Calculated properties

[r2SCAN meta-GGA] NbNiPt5 (space group P4/mmm): reflectance (450 nm) = 65 %, reflectance (550 nm) = 58 %, reflectance (633 nm) = 55 %, reflectance (650 nm) = 54 %
[r2SCAN+rVV10] AgCu2GaTe4 (space group I-42m): reflectance (450 nm) = 23 %, reflectance (550 nm) = 15 %, reflectance (633 nm) = 4 %, reflectance (650 nm) = 6 %
[r2SCAN meta-GGA] Nb10Ge6S (space group P-31m): reflectance (450 nm) = 48 %, reflectance (550 nm) = 53 %, reflectance (633 nm) = 59 %, reflectance (650 nm) = 59 %
[r2SCAN meta-GGA] ScNi2B4 (space group Immm): reflectance (450 nm) = 44 %, reflectance (550 nm) = 50 %, reflectance (633 nm) = 52 %, reflectance (650 nm) = 54 %
[r2SCAN meta-GGA] TbIr2Ge2 (space group P4/nmm): reflectance (450 nm) = 43 %, reflectance (550 nm) = 50 %, reflectance (633 nm) = 53 %, reflectance (650 nm) = 55 %
[r2SCAN meta-GGA] AgSb (space group P-1): reflectance (450 nm) = 59 %, reflectance (550 nm) = 58 %, reflectance (633 nm) = 56 %, reflectance (650 nm) = 56 %
[r2SCAN meta-GGA] MgAu2In (space group P2/m): reflectance (450 nm) = 84 %, reflectance (550 nm) = 83 %, reflectance (633 nm) = 83 %, reflectance (650 nm) = 82 %
[r2SCAN meta-GGA] Sr2Au6Sn3 (space group P-62m): reflectance (450 nm) = 47 %, reflectance (550 nm) = 56 %, reflectance (633 nm) = 58 %, reflectance (650 nm) = 59 %
[r2SCAN meta-GGA] DyPdTl (space group P-62m): reflectance (450 nm) = 45 %, reflectance (550 nm) = 54 %, reflectance (633 nm) = 50 %, reflectance (650 nm) = 49 %
[r2SCAN meta-GGA] Sc2Ru5AlB2 (space group P4/mbm): reflectance (450 nm) = 42 %, reflectance (550 nm) = 36 %, reflectance (633 nm) = 48 %, reflectance (650 nm) = 49 %
[r2SCAN meta-GGA] MgSn3 (space group Pm-3m): reflectance (450 nm) = 80 %, reflectance (550 nm) = 80 %, reflectance (633 nm) = 89 %, reflectance (650 nm) = 90 %
[r2SCAN meta-GGA] YbGa2Al2 (space group I4/mmm): reflectance (450 nm) = 59 %, reflectance (550 nm) = 54 %, reflectance (633 nm) = 53 %, reflectance (650 nm) = 53 %